Calculated properties

hafnon (HfSiO4), Al dopant on a Si site neighboring a La dopant on a Hf site (Al(Si)–La(Hf)), charge -1, spin 1/2, about C1 symmetry, nucleus: O with 1 Si at 1.64 Å and 2 Hf at 2.14 to 2.28 Å, 2.37 Å from the atom with the most spin by DD-PBE0 on HSE06 geometries => isotropic ¹⁷O hyperfine coupling a -33.6 MHz, axial ¹⁷O hyperfine coupling b (A∥ = a + 2b) -25.8 MHz, quadrupole coupling eQVzz/h of ¹⁷O 2.42 MHz, net spin on the atom (in its Voronoi cell) 0.147 electrons
HfZrO4 (space group Pc), C on O's site next to F on O's site, polar orthorhombic phase, Hf and Zr in alternate (001) planes, charge -2, spin 1/2, on the O site with 1 Hf and 2 Zr at a mean 2.11 Å and the O site with 2 Hf and 2 Zr at a mean 2.19 Å, about C1 symmetry, nucleus: O with 2 Hf at 2.13 to 2.18 Å and 2 Zr at 2.14 to 2.18 Å, 2.18 Å from the atom with the most spin by DD-PBE0 on HSE06 geometries => isotropic ¹⁷O hyperfine coupling a -2.00 MHz, axial ¹⁷O hyperfine coupling b (A∥ = a + 2b) -6.67 MHz, quadrupole coupling eQVzz/h of ¹⁷O -0.83 MHz, net spin on the atom (in its Voronoi cell) 0.082 electrons
baddeleyite-type HfO2, Ca dopant on a Hf site neighboring a S dopant on an O site (Ca(Hf)–S(O)), charge +1, spin 1/2, on the O site with 3 Hf at a mean 2.08 Å, about C1 symmetry, nucleus: O with 1 S at 1.64 Å, 2 Hf at 2.19 to 2.26 Å and 1 Ca at 2.38 Å, 1.64 Å from the atom with the most spin by DD-PBE0 on HSE06 geometries (remark: this charge is never the stable one) => isotropic ¹⁷O hyperfine coupling a -20.1 MHz, axial ¹⁷O hyperfine coupling b (A∥ = a + 2b) -26.0 MHz, quadrupole coupling eQVzz/h of ¹⁷O -8.23 MHz, net spin on the atom (in its Voronoi cell) 0.142 electrons
quartz (SiO2) (space group P3221, trigonal), As dopant on a Si site neighboring a S dopant on an O site (As(Si)–S(O)), charge 0, spin 1/2, about C1 symmetry, nucleus: O with 2 Si at 1.61 Å, 6.27 Å from the atom with the most spin by HSE => isotropic ¹⁷O hyperfine coupling a -5.24 MHz, axial ¹⁷O hyperfine coupling b (A∥ = a + 2b) -1.55 MHz, quadrupole coupling eQVzz/h of ¹⁷O -5.14 MHz, field-gradient asymmetry η 0.32, net spin on the atom (in its Voronoi cell) 0.009 electrons, net s spin on the atom (in its PAW sphere) 0.001 electrons
α-Al2O3 (space group R-3c), Ta on Al's site, charge -1, spin 3/2, about C3 symmetry, nucleus: O with 4 Al at 1.85 to 2.00 Å, 3.23 Å from the atom with the most spin, mean of 3 alike by r2SCAN on HSE06 geometries (remark: in a test radical the isotropic part was over 25% off the all-electron value) => isotropic ¹⁷O hyperfine coupling a -2.19 MHz, axial ¹⁷O hyperfine coupling b (A∥ = a + 2b) -0.56 MHz
rutile SnO2 (space group P42/mnm), In on Sn's site, charge 0, spin 1/2, about Cs symmetry, nucleus: O with 2 Sn at 2.15 to 2.17 Å and 1 In at 2.29 Å, with the most spin by HSE => isotropic ¹⁷O hyperfine coupling a -51.8 MHz, axial ¹⁷O hyperfine coupling b (A∥ = a + 2b) -131 MHz, quadrupole coupling eQVzz/h of ¹⁷O -13.5 MHz, field-gradient asymmetry η 0.30, net spin on the atom (in its Voronoi cell) 0.893 electrons, net s spin on the atom (in its PAW sphere) 0.013 electrons
monoclinic ZrO2 (space group P21/c, monoclinic), Cl dopant on an O site neighboring a N dopant on an O site (Cl(O)–N(O)), charge +3, spin 1/2, on the O site with 3 Zr at a mean 2.09 Å and the O site with 3 Zr at a mean 2.09 Å, about C1 symmetry, nucleus: O with 3 Zr at 2.09 to 2.19 Å, 2.68 Å from the atom with the most spin by r2SCAN on HSE06 geometries (remark: in a test radical the isotropic part was over 25% off the all-electron value) => isotropic ¹⁷O hyperfine coupling a -4.13 MHz, axial ¹⁷O hyperfine coupling b (A∥ = a + 2b) -4.02 MHz
MgO (space group Fm-3m), Al on Mg's site next to a vacancy of Mg, charge 0, spin 1/2, about Cs symmetry, nucleus: O with 5 Mg at 2.00 to 2.07 Å, 3.05 Å from the atom with the most spin, mean of 2 alike by HSE (remark: HSE06, which gave the structure, may spread the hole too far; its structure isn't quite that of the measured centre) => isotropic ¹⁷O hyperfine coupling a -3.80 MHz, axial ¹⁷O hyperfine coupling b (A∥ = a + 2b) -6.12 MHz, quadrupole coupling eQVzz/h of ¹⁷O 1.07 MHz, field-gradient asymmetry η 0.46, net spin on the atom (in its Voronoi cell) 0.035 electrons, net s spin on the atom (in its PAW sphere) 0.001 electrons
beta-Ga2O3 (space group C2/m), Li on Ga's site next to S on O's site, charge -1, spin 1/2, on the Ga site with 4 O at a mean 1.84 Å and the O site with 3 Ga at a mean 1.91 Å, about Cs symmetry, nucleus: O with 3 Ga at 1.83 to 1.95 Å, 2.96 Å from the atom with the most spin, mean of 2 alike by HSE (remark: this charge is never the stable one) => isotropic ¹⁷O hyperfine coupling a -8.41 MHz, axial ¹⁷O hyperfine coupling b (A∥ = a + 2b) -4.02 MHz, quadrupole coupling eQVzz/h of ¹⁷O 5.66 MHz, field-gradient asymmetry η 0.43, net spin on the atom (in its Voronoi cell) 0.023 electrons, net s spin on the atom (in its PAW sphere) 0.001 electrons